Simulation summary

FrScSe2 (P63/mmc), (11-20) surface, 10.0 Å film | PET-MAD-S 1.6 (machine-learned potential) | surface energy γ 0.36 J/m²
Nb3Se4 (P6_3/m) | PBEsol | density of electronic states g(E) within roughly 0.4 eV on either side of the Fermi level 0.410 states/eV per atom
CoBaS2O8 (R-3) | Hartree-Fock | highest spin magnetic moment among all atomic sites 2.861 Bohr magnetons
Rb2PoCl6 (I4/m), point defect Te(Po), 1 out of 4 | r2SCAN | a 7.295 Å | unit-cell edge length c 10.54 Å | average bond length at the dopant site (6 nearest neighbors) 2.549 Å | ΔV_atom/V_atom -0.823 %
Co2CuSn4 (R-3m), (0001) surface, 8.7 Å film | PBEsol | surface energy γ 0.92 J/m²
Mg2Cd3S2Se3 (Cm), (010) surface, 4.2 Å film | HSE06 | E_vac − E_CBM 3.31 eV
Al2Cu2PtRu3 (Fmmm) | PBEsol (remark: doubtful: the cell and its end members may not have kept one structure) | excess enthalpy over a mechanical mixture of P4/mmm Pt2CuAl and P4/mmm Ru2CuAl 20.55 meV atom⁻¹
(1 1 0)-oriented Pt4MoNb surface (Pmmm), 9.1 Å thin film | PBEsol | surface energy γ 2.26 J/m²